{"formula": "NaMgF3", "sg": "Pnma", "xc": "PET-OMat, Reuss's bound at 300 K, on a structure that the potential relaxed and DFT didn't", "K0 [GPa]": 61, "experiment": "bulk modulus = 75.7 GPa (orthorhombic perovskite, 298 K, adiabatic, isotropic average)"}